Calculated properties

Task: estimate the CCSD(T)//ωB97X-D3(BJ) result for dissociative electron attachment to gas-phase OsO2Cl2 yielding O⁻ and OsOCl2 (remark: not checked against measurements; some of this molecule's thresholds have a large triples correction).
Answer: 0 K thermochemical threshold energy 3.35 eV

Task: estimate the PBEsol on r2SCAN+rVV10 geometries result for a free-standing (100) film of 6 cation layers cut from β (C2/m) Ga2O3 (indexed on a 12.2 × 3.0 × 5.8 Å cell, 2×1 cell, with 2 HF taken up on each face per 35 Å² cell) (remark: not checked against measurements).
Answer: surface energy per unit area (mean of both faces, relative to the crystal and free HF at 0 K) -0.3 J m⁻², energy relative to the bulk β (C2/m) phase and free HF at 0 K -46.5 meV per cation and E_ads per HF on the clean slab (negative if exothermic) -0.930 eV

Task: estimate the r2SCAN meta-GGA result for a free-standing 1.41 nm thick (10-10) film of ruthenium metal (Ru) (space group P6_3/mmc) (12 atomic layers thick, outermost Ru layer on each side 0.78 Å from the subsurface layer before relaxation) (remark: this method missed its lab check on elements' work functions; magnetic here, unlike the bulk, perhaps spuriously).
Answer: electron work function 4.77 eV

Task: estimate the B2GP-PLYP-D3(BJ)//ωB97X-D3(BJ) result for gaseous W(CO)3(N2) (name: tricarbonyl(dinitrogen)tungsten) (remark: not checked against measurements).
Answer: VIE 8.15 eV, adiabatic ionization energy (AIE) 8.11 eV, vertical electron affinity (VEA) 1.65 eV, EA_adiab 1.71 eV and vertical electron detachment energy of the anion 2.12 eV

Task: estimate the PBE0-D3(BJ)//ωB97X-D3(BJ) result for the gas-phase dissociative electron attachment e⁻ + InCl2(dmp) → InCl2⁻ + dmp (dmp: 3-dimethylaminopropyl) (remark: not checked against measurements).
Answer: 0 K thermochemical threshold energy 0.18 eV

Q: What does transition-state theory on HSE06-D3(BJ)//r2SCAN+rVV10 give for Mo(CO)6 adsorbed on a full inhibitor layer of trichloro(propyl)silane (bound by Si(nPr)Cl3 + H* → SiC3H7Cl2* + HCl; 2.6 per nm²) on amorphous Si3N4 with 4.3 NH2 and 4.3 NH per nm² (1.16 nm² cell) (remark: not checked against measurements; one patch of a glass that a learned potential made; the slab has a lower form; with estimated vibrations)?
A: The k_B T² d ln k_des/dT for molecular desorption at 250 °C is 0.55 eV, the common logarithm of k_des in s⁻¹ for the molecularly adsorbed species leaving intact at 150 °C is 9.9, the common logarithm of k_des in s⁻¹ for the molecularly adsorbed species leaving intact at 250 °C is 11.1 and the common logarithm of k_des in s⁻¹ for the molecularly adsorbed species leaving intact at 350 °C is 12.0.

Q: What does B2GP-PLYP-D3(BJ)//ωB97X-D3(BJ) give for AsH⁻ formation from gaseous AsH(SiH3) by electron-induced dipolar dissociation with loss of SiH3⁺ (remark: not checked against measurements)?
A: The 0 K thermochemical threshold energy is 9.61 eV.

Q: What does LC-ωPBE-D3(BJ)/SMD//B3LYP-D4 with no outer waters give for the aqueous conversion of [Ru(C6H5O7)(H2O)3] (octahedral, doublet, ligand bound by 1 alcohol O and 2 carboxyl O, protonated at carboxyl O) to [Ru(C6H5O7)(H2O)4] (octahedral, doublet, ligand bound by 1 alcohol O and 1 carboxyl O, protonated at carboxyl O) (balanced by liquid water; ligand, in any protonation state: citrate) (remark: not checked against measurements)?
A: The standard Gibbs free energy change at 25 °C is 37.7 kJ mol⁻¹.

Q: What does r2SCAN+rVV10 give for tetragonal (P42/nmc) Hf0.5Zr0.5O2 with Ce on 6.25% of the cation sites (clamped to the polar phase's (111) plane at -2% biaxial strain, in its own lowest orientation, one quasi-random Hf15Zr15Ce2O64 cell) (remark: not checked against measurements; the tetragonal cell is distorted, and is tetragonal only on average)?
A: The mean electronic dielectric constant is 4.93.

Task: estimate the r2SCAN meta-GGA result for Al-Ca divacancy in Al4Ca (space group I4/mmm) (remark: this method missed its lab check on diffusion in compounds).
Answer: effective defect formation energy in the stoichiometric compound at 300 °C 1.32 eV

Task: estimate the a collision-limit estimate on ωB97M(2)//PBE0-D3(BJ) result for the gas-phase reaction Ru(iPr-fmd)2 → Ru(iPr-fmd) + iPr-fmd (iPr-fmd: N,N'-diisopropylformamidinato) (remark: not checked against measurements; a ground state's spin is unsure).
Answer: upper limit of log10 k∞ (k∞ in s⁻¹) at 200 °C -28.0, upper limit of log10 k∞ (k∞ in s⁻¹) at 300 °C -19.3 and upper limit of log10 k∞ (k∞ in s⁻¹) at 400 °C -13.1

Q: What does r2SCAN+rVV10//rev-vdW-DF2 give for the reaction Ni(CH2CHCH2)Cp(g) + 6 SiH2Cl2(g) → NiSi2(s) + CpH(g) + 4 SiHCl3(g) + CH3CHCH2(g) + 3 H2(g) (remark: this method missed its lab check, putting depositions too far uphill)?
A: The ΔE_elec of reaction is -2.58 eV, the reaction free energy at 200 °C with each gas at 1 bar is -3.44 eV, the reaction free energy at 300 °C with each gas at 1 bar is -3.62 eV and the reaction free energy at 400 °C with each gas at 1 bar is -3.80 eV.

Q: What does ωB97M-V//r2SCAN+rVV10 give for the reaction HfI* + F* + SiI4(g) → HfI2* + SiFI3(g) at a top Hf atom (originally bonded to 5 F and 1 O) on F-covered amorphous HfO2 (6.7 F atoms/nm²) (A = 1.19 nm² per surface cell) (remark: not checked against measurements; a state may be metastable; one patch of a glass that a learned potential made; the surface is metastable, as it has a lower form)?
A: The energy change on ligand uptake is -0.17 eV.

Q: What does PBEsol on rescaled r2SCAN geometries (VASP) give for interstitial H at the intrinsic stacking fault on (111) in germanium (Ge) (space group Fd-3m) (net charge +1, measured from its minimum-energy position in the bulk) (remark: not checked against measurements)?
A: The site energy at 1.6 Å from the fault center with 2 Ge neighbors is -0.067 eV.

Q: What does ωB97M-V/C-PCM//B3LYP-D4 give for the aqueous cleavage of the Si-N bond of SiCl(OH)2-NHSiH3 (a cluster model of nitride with leftover Cl) by acid hydrolysis with H3O⁺ (3 added explicit waters, c(etchant) = 1 mol/L, along the associative path) (remark: this method missed its lab check)?
A: The relative Gibbs energy of the pre-reactive complex (25 °C, separated reactants as zero) is 40.4 kJ mol⁻¹, the first transition-state free energy referenced to the reactants at infinite separation (silicon–oxygen bond formation, 25 °C) is 49.5 kJ mol⁻¹, the G_rel of the 1st intermediate (adduct, T = 25 °C, referenced to separated reactants) is 29.1 kJ mol⁻¹, the Gibbs free energy of the second transition state (H transfer) relative to the separated reactants at 25 °C is 35.8 kJ mol⁻¹, the Gibbs energy ΔG of the 2nd intermediate (addition complex) relative to the infinitely separated reactants at 25 °C is 22.3 kJ mol⁻¹ and the free energy of the third transition state (Si-N bond breaking) with respect to the isolated reactants at 25 °C is 49.8 kJ mol⁻¹.

Task: estimate the r2SCAN with HSE06 band edges result for substitutional Ga (Ga_Si) in diamond cubic elemental silicon (space group Fd-3m) (μ_i = μ_i(pure element) for every species) (remark: not checked against measurements).
Answer: formation energy with the Fermi level at midgap 0.55 eV and lowest-formation-energy charge state at midgap -1 e

Task: estimate the r2SCAN+rVV10 result for the reaction Si2H6(g) → SiH3* + SiH3* (dissociative adsorption; SiH3 goes to the Si atom and SiH3 to the Ge atom) at the two atoms of one dimer (bare Si and bare Ge) on otherwise H-terminated Si(001)-(2×1) (lateral cell area of 2.36 nm²) (remark: this method missed its lab check on barriers).
Answer: surface reaction barrier from the adsorbed reactant, E_act 0.66 eV, E_TS relative to separated reactants 0.14 eV, E_a,rev 2.55 eV and energetic span δE, max(E_j − E_i) with state j after state i 0.66 eV

Task: estimate the HSE06//r2SCAN+rVV10 result for the removal of one surface atom as InF3(g) on OH-terminated a-InGaZnO4 (rearranged) after substitution of F for 6.9 OH per nm² (A = 1.16 nm² per surface cell) (remark: not checked against measurements; an upper bound; one patch of a glass that a learned potential made).
Answer: E_removal (easiest site found, any ligands from the surface) 4.21 eV

Q: What does harmonic transition-state theory on r2SCAN+rVV10//rev-vdW-DF2 give for Mo(321): P2* → 2 P* (remark: the same calculation in rev-vdW-DF2 missed its lab check on barriers; no saddle, as the path falls straight to the products)?
A: The decadic logarithm of the forward rate coefficient in s⁻¹ at 200 °C is 11.1, the decadic logarithm of the forward rate coefficient in s⁻¹ at 300 °C is 11.4, the decadic logarithm of the forward rate coefficient in s⁻¹ at 400 °C is 11.6 and the log10 of the reverse rate constant in s⁻¹ at 300 °C, per site at unit coverages is -3.2.

Q: What does transition-state theory on RPBE//r2SCAN+rVV10 give for the reaction O-AlMe2* + H → O-AlMe* + CH4 (ligand's removal by a hydrogen atom; following O-H* + AlMe3 → O-AlMe2* + CH4; the grafted Al is bonded to one O and one OH of the surface) on hydroxylated α-cristobalite SiO2(101) with 4.9 single silanols per nm² (lateral cell area of 1.63 nm²) (remark: not checked against measurements)?
A: The base-10 logarithm of the per-site rate (s⁻¹, per free site) of barrier crossing from the gas at 1 Torr and 100 °C is -6.0, the base-10 logarithm of the per-site rate (s⁻¹, per free site) of barrier crossing from the gas at 1 Torr and 200 °C is -3.8, the base-10 logarithm of the per-site rate (s⁻¹, per free site) of barrier crossing from the gas at 1 Torr and 300 °C is -2.4 and the base-10 logarithm of the per-site rate (s⁻¹, per free site) of barrier crossing from the gas at 1 Torr and 400 °C is -1.4.

Task: estimate the optB88-vdW//rev-vdW-DF2 result for SiClI* → SiCl* + I* on the Si-terminated (10-11) surface of hexagonal MoSi2 (remark: the same calculation in rev-vdW-DF2 missed its lab check; the surface itself rearranges; the saddle has no imaginary mode on a rigid slab; the barrier may be too low, as DFT didn't follow the whole path).
Answer: forward activation barrier from the adsorbed reactant 0.38 eV

Q: What does optB88-vdW on rev-vdW-DF2 geometries give for an ordered monolayer of the amine C12H27N (R-NH2 → RNH2*, R = dodecyl) on uncoated TiN(100) substrate (grafting density 3.74 molecules/nm², 1 per simulation cell) (remark: not checked against measurements)?
A: The reaction energy per molecule relative to the uncoated surface and gas-phase molecules (negative = favorable) is -2.20 eV.

Q: What does rev-vdW-DF2 give for Co/Si-terminated CoSi2(110) with adsorbed SiCl4 (remark: this method missed its lab check on binding energies)?
A: The ΔG of adsorption at 200 °C and a pressure of 10 Pa, harmonic adsorbate model is 0.75 eV, the ΔG of adsorption at 300 °C and a pressure of 10 Pa, harmonic adsorbate model is 0.98 eV and the ΔG of adsorption at 400 °C and a pressure of 10 Pa, harmonic adsorbate model is 1.20 eV.

Task: estimate the HSE06 on r2SCAN geometries result for an In atom (bonded to 5 O; 3.51 Å from the defect) at interstitial H (charge -1; as H on metal; nearest metals In at 1.7 Å, Zn at 2.4 Å, Zn at 2.4 Å, Zn at 2.5 Å and In at 2.8 Å) in non-crystalline In–Ga–Zn oxide with [In]:[Ga]:[Zn] = 3:1:2 (remark: such values missed their lab check, which had only other elements; a learned potential made the glass; usually not the lowest form at this charge).
Answer: QCC C_Q for In-115 259 MHz